Computed values

HISS gives the (10-10) facet of lanthanum aluminum telluride La₆AlTe₂ [P-62m] (slab thickness = 7.5 Å) a WF of 2.85 eV.
DFT-r2SCAN gives the Mg_Zn defect in Ti-Au-Zn compound TiAu₃Zn₂ [P4/mmm] (1 out of 8) (remark: doubtful) a total magnetic moment per cell of 3.921 μ_B.